Computed values

PBE0@PBE gives ordered InTe0.5Se0.5 (Cm) (sheared by +1.12% between the [001] and [010] axes) a calculated band gap of 1.44 eV.